Calculated properties

- ThP (Fm-3m, #225): r²SCAN strain ε of the best symmetry-retaining coincidence lattice with AlN(0001) 13.6 %, minimum matching area on AlN(0001) within 2% lattice mismatch 59 Å², epitaxial strain on AlN(0001) (best simple match) 18 %